Calculated properties

Q: What does PBEsol give for Al$_{3}$Lu with an amorphous structure (rapidly cooled from the liquid state) (remark: a learned potential made the glass)?
A: The representative Lu-to-nearest-Lu distance is 3.51 angstrom, the typical separation between each Lu atom and its closest Al atom is 2.90 angstrom and the representative Al-to-nearest-Al distance is 2.64 angstrom.